DFT results

Calculations on Mg₃Fe₂O₄(OH)₄ in P3̄m1 with r2SCAN+rVV10 yield an average volume per atom of 9.2 Å³ per atom.
Calculations on Be₂MnO₃ in Imm2 with r2SCAN yield an average volume per atom of 8.4 Å³ per atom.
Calculations on Na₅InO₄ in P4̄2m with r2SCAN yield an average volume per atom of 14.7 Å³ per atom.
With r2SCAN, we obtain for MgCoRh₂ in Fm3̄m an average volume per atom of 13.8 Å³ per atom.
Calculations on LaPt₄B in P6/mmm with r2SCAN yield an average volume per atom of 16.7 Å³ per atom.
With r2SCAN+rVV10, we obtain for Rb₃HgBr₅ in I4/mcm an average volume per atom of 35.1 Å³ per atom.
With PBE, we obtain for NaTaH₆ in P4/nbm an average volume per atom of 8.1 Å³ per atom.
With r2SCAN, we obtain for Li4TaO4F in C2/m an average volume per atom of 9.1 Å³ per atom.